Compound & Symmetry & System & Method & Result \\
\hline
InCdLiSe3 & Cm, No. 8 & - & HSE06 & calculated smallest direct gap 2.04 eV; bandgap calculated with spin–orbit coupling (SOC) 1.94 eV \\
NbTaO2N2 & C2/m, No. 12 & - & r2SCAN & modulus of elasticity in shear 76 GPa; Young's modulus of elasticity 204 GPa \\
(10-11) dinickel phosphide surface & P-62m, No. 189 & spin polarisation off & r2SCAN & surface energy σ 1.23 J/m^2 \\
NaScSnO4 & Pmc21 & - & r2SCAN+rVV10 & magnetization M 0.00 μ_B/atom \\
O3-ScNaO2 & R-3m, No. 166 & - & HSE06, on the structure from r2SCAN, of the electrons alone, at long wavelengths & Δn (HSE06) 0.213; n_HSE06 1.830 \\
In2Cu2TeS3 & C2, No. 5 & - & r2SCAN's bands fitted to HSE06's (with spin-orbit coupling) & Eg of the adopted band structure in HSE06 with spin-orbit interaction 1.12 eV \\
LiAlTe2 & I-42d & - & G0W0 from r2SCAN (with r2SCAN's spin-orbit coupling added) & calculated G0W0+SOC direct band gap 3.52 eV; calculated minimum direct gap minus fundamental gap from G0W0 with spin-orbit coupling 0.00 eV \\
Al3TiY2 & R-3m, No. 166 & - & r2SCAN & majority-minus-minority spin polarisation of the current 0.00 %; lowest plasma frequency ωp along any direction 1.47 eV; intraband plasma frequency maximised over crystal directions 1.59 eV; resistivity × mean free path (ρλ) 60.0 10⁻¹⁶ Ω m²; best-axis ρλ product 57.7 10⁻¹⁶ Ω m²; resistivity × electron MFP, worst axis 65.2 10⁻¹⁶ Ω m² \\
SnZn2SiP4 & I-4, No. 82 & - & HSE06 & magnetization M 0.00 μ_B/atom \\
InTcZr2 & Fm-3m, No. 225 & - & r2SCAN & enthalpy of formation -0.30 eV per atom \\
Tc2NbTi & Fm-3m, No. 225 & - & r2SCAN & magnetization M 0.00 μ_B/atom \\
germanium dioxide & Fdd2, No. 43 & - & r2SCAN & magnetization M 0.00 μ_B/atom \\